Calculated properties

Calculations on the gas-phase dissociation TaF4(NHMe) → TaF4 + NHMe with PBE0-D3(BJ)//ωB97X-D3(BJ) (remark: not checked against measurements) yield a ΔE_diss(0 K) of 3.91 eV.